Computed values

r2SCAN+U+rVV10 predicts that thallium iron trichloride (TlFeCl3) (C2/c) has a largest atomic magnetic moment of 3.58 μ_B, a volume magnetization μ0M of 0.00 T and an energy change from FM to the most stable non-FM ordering of -2 meV per magnetic atom.